DFT results

r2SCAN meta-GGA run on Ta2ZnC (P6_3/mmc), (0001) facet finished: E_surf = 2.0 J m-2
r2SCAN meta-GGA run on NbW2B4 (Immm), (110) surface finished: E_surf = 2.3 J m-2
r2SCAN meta-GGA run on Zr6Co2N (C2/m), (203) surface finished: E_surf = 1.9 J m-2
r2SCAN meta-GGA run on Pt4B3 (C2/c), (101) surface finished: E_surf = 1.1 J m-2